compound, system, method, remark, result
4H-SiC, "Ti_Si-C_Si, 4H polytype, charge -1, spin 1/2, on the quasi-cubic site of Si and the quasi-cubic site of Si, about C1 symmetry, nucleus: Si with 4 C at 1.84 to 1.90 Å, 3.17 Å from the atom with the most spin", r2SCAN on HSE06 geometries, -, spin-up minus spin-down electron count in the atom's Voronoi cell 0.009 electrons
bare Co(0001), "ordered monolayer of the phosphonic acid C12H11O3P (R-PO(OH)2 → RPO3H* + ½ H2, R = biphenyl-4-yl), 4.76 molecules per nm², 2 per cell", BEEF-vdW on rev-vdW-DF2 geometries, this kind of calculation missed its lab check; such changes were mostly too negative, overlayer-induced change in work function ΔW -2.42 eV